DFT results

| Compound | Symmetry | Case | Method | Remark | Result |
|---|---|---|---|---|---|
| HfZrO4 | Pc | Y on Zr's site next to a vacancy of O, polar orthorhombic phase, Hf and Zr in alternate (001) planes, charge 0, spin 1/2, on the O site with 1 Hf and 2 Zr at a mean 2.11 Å, about C1 symmetry, nucleus: O with 2 Zr at 2.10 to 2.36 Å and 2 Hf at 2.17 to 2.20 Å, 2.2 Å from the atom with the most spin | r2SCAN on HSE06 geometries | the sign means little, as η is near 1 | quadrupole coupling eQVzz/h of ¹⁷O -0.94 MHz |
| orthorhombic Pca2₁ ZrO2 | - | coherent (nucleation-free) switching through Pbcm, oxygen shifting across the cation planes, (011) film, +3% biaxial strain | r2SCAN+rVV10 | - | volume per cation site (at the transition state) 34.03 Å³; computed band gap (at the transition state) 4.41 eV |
| aqueous conversion of [Cd(C6H6O7)(H2O)3] (distorted octahedral, singlet, ligand bound by 1 alcohol OH and 2 carboxyl O, protonated at carboxyl O and coordinated alcohol O) to [Cd(C6H6O7)(H2O)5] (octahedral, singlet, ligand bound by 1 carboxyl O, protonated at alcohol O and carboxyl O) | - | balanced by liquid water; ligand, in any protonation state: citrate | PBE0-D3(BJ)/SMD//B3LYP-D4 with no outer waters | not checked against measurements | standard Gibbs energy change at 25 °C 20.2 kJ/mol |
| wurtzite GaN | P63mc | In on Ga's site next to Mg on Ga's site, charge 0, spin 1/2, about C1 symmetry, nucleus: Ga with 4 N at 1.91 to 1.96 Å, 1.91 Å from the atom with the most spin, the 2nd highest in isotropic coupling's size of 3 such | DFT-HSE06 | may not be the lowest state of this charge; the cell is far too small for this state; sensitive to the k-mesh | quadrupole coupling eQVzz/h of ⁶⁹Ga -12.4 MHz; field-gradient asymmetry η 0.10; net spin on the atom (in its Voronoi cell) -0.003 electrons; net s spin on the atom (in its PAW sphere) -0.002 electrons; net p spin on the atom (in its PAW sphere) -0.003 electrons; net d spin on the atom (in its PAW sphere) 0.003 electrons |
| CH3N(CH3)CH2CHCH2–NiSi(010) adsorption system (nickel/silicon surface termination, Miller indices in the b < a < c setting) | - | - | RPBE//rev-vdW-DF2 | the same calculation in rev-vdW-DF2 missed its lab check on binding energies | harmonic free energy of adsorption at 10 Pa (200 °C) 0.36 eV; harmonic free energy of adsorption at 10 Pa (300 °C) 0.69 eV; harmonic free energy of adsorption at 10 Pa (400 °C) 1.01 eV |
| gas-phase protolysis Ni(acac)2 + HN(CH3)2 → Ni(N(CH3)2)(acac) + Hacac | - | Hacac: acetylacetone (enol), acac: acetylacetonate | ωB97X-D3(BJ) | a ground state's spin is unsure | reaction entropy at 298 K and 1 bar 16.2 J/(mol K); zero-point contribution to the reaction enthalpy -2.3 kJ/mol |
| elementary step Rh(CO)2* → Rh(CO)* + CO* over the Al/Rh termination of RhAl(110) after deposition of 11.9 Al atoms per nm² | - | 1.01 nm² surface supercell | harmonic transition-state theory on RPBE//rev-vdW-DF2 | the surface itself rearranges; the barrier may be too high, as the path starts above the reactants' lowest state | log10 of the backward rate constant in s⁻¹ (300 °C, per site at unit coverages) 5.7 |
| aqueous conversion of [Pb(HSO4)(H2O)5]⁺ (roughly octahedral, singlet, ligand bound by 1 sulfuryl O, protonated at sulfuryl O) to [Pb(HSO4)(H2O)4]⁺ (square pyramidal, singlet, ligand bound by 1 sulfuryl O, protonated at sulfuryl O) | - | balanced by liquid water; ligand, in any protonation state: sulfate | ωB97M-V/SMD//B3LYP-D4 with no outer waters | not checked against measurements | standard Gibbs energy change at 25 °C -13.5 kJ/mol |
| cubic boron nitride (BN) | F-43m | Be(B)–S(N) center, charge 0, atom: Be with 3 N at 1.61 Å and 1 S at 1.85 Å, part of the defect | r2SCAN ΔSCF | such values missed their lab check, which had only other elements | core-level Be 1s binding-energy shift (relative to Be on B's site at charge -1) 0.81 eV |
| C2H4 adsorbed on amorphous HfO2 with 6.7 F per nm² | - | coverage 0.84 per nm², intact | r2SCAN+rVV10 | one small patch, and a learned potential made the glass; the surface is metastable, as it has a lower form | shortest bond from adsorbate C to surface Hf 2.91 Å; largest change in C-C bond length on adsorption 0.009 Å; largest change in C-H bond length on adsorption 0.002 Å |
| a-InZnO (In:Zn = 5:1) | - | O atom (bonded to 4 In; 2.50 Å from the defect) at an O vacancy holding one H (charge -1; as H on metal; the missing O was bonded to 4 In; nearest metals In at 2.0 Å, In at 2.2 Å, In at 2.3 Å, In at 2.4 Å and Zn at 3.3 Å) | LAK on r2SCAN geometries | such values missed their lab check; a learned potential made the glass; it may ionize in a larger cell; metals trap two of the electrons, and in HSE06 such forms are almost never as stable as charge +1 | quadrupole coupling C_Q of ¹⁷O 1.78 MHz |
| I-for-H exchanged 4H-SiC(000-1) (3.1 per nm²) starting from one H on every top C | - | surface unit cell of 0.98 nm² | HSE06//r2SCAN+rVV10 | on the hexagonally stacked one of this polytype's two terraces; r2SCAN+rVV10 missed its lab check on level shifts | shift of the vacuum level from the unmodified surface (against the potential deep in the slab) 1.06 eV |
| Al(Me-amd)(CH3)2 on RuAl(110) terminated by both Al and Ru | - | Me-amd: N,N'-dimethylacetamidinate | optB88-vdW//rev-vdW-DF2 | the same calculation in rev-vdW-DF2 missed its lab check on binding energies; some starts fell apart, so it may be short-lived | harmonic free energy of adsorption at 10 Pa (200 °C) -0.37 eV; harmonic free energy of adsorption at 10 Pa (300 °C) -0.03 eV; harmonic free energy of adsorption at 10 Pa (400 °C) 0.32 eV |
| Ru48Al12O40 (amorphous) | - | melt-quenched, static structure | r2SCAN + Kubo-Greenwood on PBEsol geometries | this method missed its lab check on glasses; the true value may be far higher, owing to localization; its elements have begun to separate, so it may depend on the cell's size; a learned potential made the glass | residual resistivity 312 μΩ cm |
| α-cristobalite SiO2(101) with 4.9 single silanols per nm² | - | band of the Hf-Cl stretch of Cl bonded to Hf (2 modes per cell) at the reacting site after the step O-HfCl3* + H2O2 → O-HfCl2(OOH)* + HCl (earlier: HfCl4 binds at O-H and loses Cl as HCl), 1.6 nm² cell | rev-vdW-DF2 | the product may have lower forms | mean length of the stretching bonds 2.375 Å |
| aluminum arsenide (AlAs) | - | C(As)–Si(Al) center, charge 0, C3v symmetry, local vibrational mode: the 2nd highest of 5 found about its light atoms, 2-fold degenerate | PBEsol at r2SCAN's lattice | further local modes may be missing | harmonic wavenumber (64-site cell, one k-point) 560 cm-1 |
| beta-silicon nitride | P63/m | Al(Si)–B(Si) center, charge -1, spin 1/2, about Cs symmetry, nucleus: Al with 4 N at 1.82 to 1.90 Å, part of the defect, 1.9 Å from the atom with the most spin | PBEsol on HSE06 geometries | - | quadrupole coupling eQVzz/h of ²⁷Al -4.76 MHz; net spin on the atom (in its Voronoi cell) 0.001 electrons |
| hydroxylated α-Al2O3(0001) (15.3 bridging OH/nm²) | - | band of the Al-O stretch of OH bonded to two Al (3 modes per cell) at the reacting site after the step O-H* + HfBr4 → O-HfBr3* + HBr, 1.4 nm² supercell | rev-vdW-DF2 | the product may have lower forms | mean length of the stretching bonds 1.809 Å |
| wurtzite AlN | P63mc | Ti on Al's site next to Zr on Al's site, charge 0, spin 1, about Cs symmetry, nucleus: Al with 4 N at 1.86 to 1.89 Å, 5.46 Å from the atom with the most spin, mean of 2 alike | PBEsol on HSE06 geometries | the ground state is unsure; the isotropic part lacks core polarization | isotropic ²⁷Al hyperfine coupling a 6.56 MHz; axial ²⁷Al hyperfine coupling b (A∥ = a + 2b) 0.47 MHz |
| polar orthorhombic (Pca21) Hf0.5Zr0.5O2 with Mg on 6.25% of the cation sites and compensating vacancies on 3.12% of the O sites | - | Hf15Zr15Mg2O62 SQS (one configuration), (001) film strained biaxially by +2%, collective polarization reversal, o-t-o path | DFT-PBEsol | not checked against measurements; the tetragonal structure is distorted | energy of the reversed state relative to the start, with the dopants left in place 2.1 meV per formula unit; spontaneous polarization (half the charge switched along c) 40.9 μC/cm² |
| LaF3 (0001) surface | - | ligand transfer F* + GaCl3 → Cl* + GaFCl2, which hands Cl to a top La atom (originally bonded to 9 F), surface unit cell of 1.33 nm² | HSE06-D3(BJ)//r2SCAN+rVV10 | not checked against measurements | adsorption energy before reaction (negative if bound) -1.82 eV; reaction energy (from the separated reactants to the separated products) 0.13 eV; reaction energy (from the separated reactants to the adsorbed products, before desorption) -0.96 eV; desorption energy of the gaseous product 1.08 eV |
| CH3CH2O adsorbed on CH2CHCH2-precovered Ir(111) with 2.9 CH2CHCH2 per nm² | - | 1.03 nm² surface supercell | rev-vdW-DF2 | this method missed its lab check on clean surfaces; the layer rearranges into a higher form than its reference, and a lower one may exist | formation energy (against CH4(g), H2O(g) and H2(g)) 1.57 eV; change in adsorption energy from the clean surface (positive if weaker) 0.09 eV |
| the reaction Ru(acac)2(CO)2(g) + 4 Al(CH3)2Cl(g) + 2 H2(g) → RuAl2(s) + 2 Al(CH3)Cl2(g) + CH3CCC(CH3)O(g) + CH3CHO(g) + CH3CCH(g) + 2 CO(g) + 6 CH3(g) + 2 H2O(g) | - | acac: acetylacetonate | ωB97M-V with measured sublimation enthalpies and rev-vdW-DF2's formation energy of the solid | this method missed its lab check | reaction enthalpy at 298 K 13.29 eV |
| decomposition of surface-bound CH2CHCH to surface-bound C2H2 and CH2 on aluminum-terminated NiAl(100) | - | - | harmonic transition-state theory on rev-vdW-DF2 | this method missed its lab check on barriers | log10 of the forward rate constant in s⁻¹ (200 °C) 0.7; log10 of the forward rate constant in s⁻¹ (300 °C) 2.9; log10 of the forward rate constant in s⁻¹ (400 °C) 4.5; log10 of the backward rate constant in s⁻¹ (300 °C, per site at unit coverages) -1.3 |
| unpassivated clean GaAs(110) surface | - | neutral Be atom on Ga's site, surface cell area 1.35 nm² | RPBE//r2SCAN+rVV10 | r2SCAN+rVV10 missed its lab check | segregation energy from the sixth atomic layer to the top atomic layer (negative if favourable) 0.44 eV; segregation energy from the sixth atomic layer to the second atomic layer (negative if favourable) 0.18 eV; segregation energy from the sixth atomic layer to the third atomic layer (negative if favourable) 0.03 eV; segregation energy from the sixth atomic layer to the fourth atomic layer (negative if favourable) 0.01 eV |
| a-GaZnO (Ga:Zn = 1:1) | - | O atom (neighbours Ga at 1.83 Å (which has 4 O), Ga at 1.85 Å (4 O), Zn at 2.05 Å (4 O)), quenched, defect-free, sample ID 3, 1 eV broadening applied, energy calibrant: measured ZnO peak | r2SCAN with half a core hole | not checked against measurements; a learned potential made the glass | peak cross-section of the O K-edge absorption (1st of 2 peaks) 1.10 Mb; peak cross-section of the O K-edge absorption (2nd of 2 peaks) 1.23 Mb |
| 180° polarization domain wall on the (010) plane of orthorhombic Hf0.5Zr0.5O2 (space group No. 29, Pca2_1) | - | with the tetragonal pattern reversed and the polar layers in register, which is locally Pbca, cations ordered in planes that alternate along c | HSE06 on r2SCAN+rVV10 geometries | not checked against measurements | wall energy -12.4 mJ/m² |
| a-InGaO (In:Ga = 1:1) | - | O atom (bonded to 1 In and 2 Ga; 2.99 Å from the defect) at an O vacancy holding one H (charge -1; as H on metal; the missing O was bonded to 3 In and 1 Ga; nearest metals In at 1.6 Å, Ga at 1.7 Å, In at 2.4 Å, In at 2.4 Å and Ga at 3.6 Å) | HSE06 on r2SCAN geometries | such values missed their lab check; a learned potential made the glass; metals trap two of the electrons, and in HSE06 such forms are almost never as stable as charge +1 | quadrupole coupling C_Q of ¹⁷O 6.52 MHz |
| a-InZnO (In:Zn = 2:1) | - | O atom (bonded to 3 In and 1 Zn; 3.31 Å from the defect) at an O vacancy holding one H (charge -1; as H on metal; the missing O was bonded to 4 In; nearest metals In at 1.7 Å, In at 2.4 Å, In at 2.5 Å, In at 2.5 Å and Zn at 2.8 Å) | LAK on r2SCAN geometries | such values missed their lab check; a learned potential made the glass; it may ionize in a larger cell; metals trap two of the electrons, and in HSE06 such forms are almost never as stable as charge +1; includes a lasting rearrangement of the glass; the sign means little, as η is near 1 | quadrupole coupling C_Q of ¹⁷O 1.67 MHz |
| cubic tantalum carbide (TaC) | Fm-3m | Sn diffusion via vacancies, substitutional on the Ta site, paired with a Ta vacancy, chemical potentials limited by the elemental phases or spontaneous vacancy formation, competing compounds neglected | optB86b-vdW on r2SCAN geometries | the same calculation in r2SCAN missed its lab check; diffusion in real samples may be far faster | activation energy of diffusion with equilibrium vacancies (Ta-rich) 8.20 eV; activation energy of diffusion with equilibrium vacancies (C-rich) 7.61 eV |
| reaction of the SiGe oxide model cluster Si(OH)3-OGe(OH)3 with H3PO4 and H3O⁺ in water that breaks the Si–O bond | - | associative alternative to the most favorable pathway found, 1 M etchant as a preformed complex, 3 added explicit waters | ωB97M-V/SMD//B3LYP-D4 | this method missed its lab check | Gibbs energy barrier at 25 °C (largest rise from the reactants or any minimum reached first) 63.5 kJ/mol |
| solid FeMn2(CO)14 | - | molecular crystal, space group C2/m, 2 formula units per primitive cell | r2SCAN+rVV10//rev-vdW-DF2 | the same calculation in rev-vdW-DF2 missed its lab check on differences between like compounds; melting and decomposition are ignored | log10 of the vapor pressure in Pa (25 °C) -3.6; log10 of the vapor pressure in Pa (75 °C) -0.6; log10 of the vapor pressure in Pa (125 °C) 1.6; sublimation temperature at a vapor pressure of 1 Torr 413 K |